Within LAK ΔSCF on r2SCAN geometries, an In atom (neighbours O at 2.06, 2.09, 2.11, 2.17 and 2.18 Å; nearest metal Ga at 2.91 Å; 2.55 Å from the defect) at interstitial H (charge +1; as a hydroxyl; nearest metals In at 2.6 Å, In at 2.6 Å, In at 2.8 Å, Ga at 3.3 Å and In at 3.3 Å) in InGaZnO₄ with an amorphous structure (remark: not checked against measurements; a learned potential made the glass; without the cell's charged background, about 0.2 eV higher per unit of positive charge) is found to have an In 3d XPS binding energy shift vs. the mean over In atoms in the defect-free film of 0.09 eV.
Within HSE06 ΔSCF on r2SCAN geometries, an In atom (with a share of the trapped electrons; neighbours O at 2.04, 2.13, 2.21 and 2.25 Å; nearest metal In at 2.81 Å; 2.24 Å from the defect) at an O vacancy (charge 0; the missing O was bonded to 4 In; nearest metals In at 2.2 Å, In at 2.2 Å, In at 2.4 Å, In at 2.4 Å and In at 3.1 Å) in a-In–Ga–Zn–O with cation ratio In:Ga:Zn = 4:2:3 (remark: not checked against measurements; a learned potential made the glass) is found to have an In 3d XPS binding energy shift vs. the mean over In atoms in the defect-free film of -0.31 eV.
An In atom (with a share of the trapped electrons; neighbours O at 2.10, 2.17, 2.24 and 2.35 Å; nearest metal In at 2.91 Å; 3.29 Å from the defect) at interstitial H (charge -1; as a hydroxyl; nearest metals Zn at 2.4 Å, Ga at 2.9 Å, In at 2.9 Å, In at 2.9 Å and In at 3.0 Å) in amorphous In-Ga-Zn oxide (In:Ga:Zn = 2:1:1) was studied in LAK ΔSCF on r2SCAN geometries (remark: not checked against measurements; a learned potential made the glass; it may ionize in a larger cell; metals trap two of the electrons, and in HSE06 such forms are almost never as stable as charge +1; without the cell's charged background, about 0.2 eV higher per unit of positive charge), where its In 3d XPS binding energy shift vs. the mean over In atoms in the defect-free film equals -0.64 eV.
An In atom (neighbours O at 2.02, 2.09, 2.10 and 2.11 Å; nearest metal Zn at 3.36 Å; 2.11 Å from the defect) at an O vacancy (charge +2; the missing O was bonded to 3 In; nearest metals In at 2.1 Å, In at 2.3 Å, In at 2.5 Å, In at 2.9 Å and In at 3.4 Å) in amorphous In-Ga-Zn oxide (In:Ga:Zn = 10:1:1) was studied in r2SCAN ΔSCF (remark: not checked against measurements; a learned potential made the glass; without the cell's charged background, about 0.2 eV higher per unit of positive charge), where its In 3d XPS binding energy shift vs. the mean over In atoms in the defect-free film equals 0.66 eV.
Within LAK ΔSCF on r2SCAN geometries, an In atom (with a share of the trapped electrons; neighbours O at 2.08, 2.13, 2.19, 2.29 and 2.42 Å; nearest metal In at 3.03 Å; 2.13 Å from the defect) at an O vacancy (charge 0; the missing O was bonded to 4 In; nearest metals In at 1.9 Å, In at 2.1 Å, In at 2.2 Å, In at 2.6 Å and In at 3.6 Å) in amorphous In-Ga oxide (In:Ga = 2:1) (remark: not checked against measurements; a learned potential made the glass; it may ionize in a larger cell) is found to have an In 3d XPS binding energy shift vs. the mean over In atoms in the defect-free film of -0.48 eV.
Within HSE06 ΔSCF on r2SCAN geometries, an In atom (with a share of the trapped electrons; neighbours O at 2.15, 2.15, 2.16, 2.30 and 2.44 Å; nearest metal In at 3.12 Å; 4.74 Å from the defect) at interstitial H (charge -1; as a hydroxyl; nearest metals In at 2.6 Å, In at 2.6 Å, In at 3.2 Å, Ga at 3.2 Å and In at 3.3 Å) in amorphous InGaO_x (In/Ga = 3/1) (remark: not checked against measurements; a learned potential made the glass; it may ionize in a larger cell; metals trap two of the electrons, and in HSE06 such forms are almost never as stable as charge +1; without the cell's charged background, about 0.2 eV higher per unit of positive charge) is found to have an In 3d XPS binding energy shift vs. the mean over In atoms in the defect-free film of -0.48 eV.
Within r2SCAN ΔSCF, a metal with a share of the trapped electrons at an O vacancy (charge 0) in amorphous InZnO_x (In/Zn = 1/5) (remark: not checked against measurements; a learned potential made the glass; some sites may ionize in a larger cell) is found to have an In 3d binding energy minus its mean value in the defect-free film (averaged over 5 In sites) of -0.22 eV, a min. ΔBE(In 3d) (5 In sites, vs. mean In BE of the defect-free film) of -0.49 eV, an Eb(In 3d, highest of 5 In sites) − Eb(In 3d, defect-free film mean) of 0.06 eV, a 1σ width of the In 3d core-level shift (CLS) distribution for the 5 sites where that species is In of 0.21 eV, a Zn 2p binding energy minus its mean value in the defect-free film (averaged over 9 Zn sites) of -0.03 eV and a min. ΔBE(Zn 2p) (9 Zn sites, vs. mean Zn BE of the defect-free film) of -0.45 eV.
Within r2SCAN ΔSCF, an In atom (neighbours O at 2.14, 2.15, 2.20, 2.25 and 2.26 Å; H at 1.78 Å; nearest metal Zn at 3.00 Å; 1.78 Å from the defect) at interstitial H (charge -1; as H on metal; nearest metals In at 1.8 Å, Ga at 2.2 Å, Zn at 2.3 Å, In at 3.1 Å and In at 3.3 Å) in a-In–Ga–Zn–O with cation ratio In:Ga:Zn = 3:1:2 (remark: not checked against measurements; a learned potential made the glass; usually not the lowest form at this charge; without the cell's charged background, about 0.2 eV higher per unit of positive charge) is found to have an In 3d XPS binding energy shift vs. the mean over In atoms in the defect-free film of -0.45 eV.